A two-dimensional structure of In8Te3Se3S2 was studied in r2SCAN+D3(BJ) (remark: doubtful: it includes the strain energy of another functional's geometry), where its alloy formation energy referenced to the corresponding In4Se3S and In4Te3S sheets equals -0.117 meV atom⁻¹.
A two-dimensional structure of In8Te5SeS2 was studied in hybrid DFT (HSE06), where its alloy formation energy referenced to the corresponding In4Se3S and In4Te3S sheets equals 0.006 meV atom⁻¹.